When the reaction OH* + MeSO3H → O3SMe* + H2O (surface group's replacement) on non-crystalline SiO₂ with 4.1 surface OH per nm² (1.45 nm² cell) is calculated with rev-vdW-DF2//r2SCAN+rVV10 (remark: not checked against measurements; one patch of a glass that a learned potential made), the activation barrier (from the adsorbed state) is 0.91 eV, the transition-state energy (relative to the separated reactants) is -0.16 eV and the reverse barrier (from the adsorbed products) is 0.73 eV.

When the reaction aniline → NHPh* + H* (by N-H scission, opening one of the surface's Si-Si bonds) on Cl-passivated Si(100)-2×1 with each dimer atom bonded to one Cl (1.18 nm² cell) is calculated with rev-vdW-DF2//r2SCAN+rVV10 (remark: r2SCAN+rVV10 missed its lab check on barriers), the activation barrier (from the adsorbed state) is 1.49 eV and the transition-state energy (relative to the separated reactants) is 1.14 eV.

We ran RPBE//r2SCAN+rVV10 on the reaction BH3(g) → BH2* + H* (dissociative adsorption) at the two atoms of one dimer (bare Ge and bare Ge) on clean Si₀.₅Ge₀.₅(001)-(2×1) surface, pseudomorphically strained to Si (−2.0% strain) (2.36 nm² cell) (remark: r2SCAN+rVV10 missed its lab check on barriers; one random arrangement of the alloy) and found that its activation barrier (from the adsorbed state) is 0.20 eV, its transition-state energy (relative to the separated reactants) is -0.66 eV and its reverse barrier is 0.12 eV.

When the reaction [C4H8O]* + Mo(PhEt)2 → [C4H8O]Mo(PhEt)* + PhEt (Mo(PhEt)2 = bis(ethylbenzene)molybdenum) at a full inhibitor layer of butanal (bound by butanal → C4H8O*; 0.9 per nm²) on amorphous Si₃N₄ film surface with NH₂ and NH site densities of 4.3 and 4.3 nm⁻², respectively (1.16 nm² cell) is calculated with HSE06-D3(BJ)//r2SCAN+rVV10 (remark: not checked against measurements; crowded by its periodic images; from a constrained structure, not a true saddle; its edge-sharing tetrahedra may be unusually reactive; one patch of a glass that a learned potential made; the slab has a lower form), the activation barrier (from the adsorbed state) is 2.38 eV.